Computed values

iron cobalt nickel boride (Fe3Co2Ni3B4) (space group Cm) | DFT-PBEsol | magnetic moment per atom: 0.63 μ_B/atom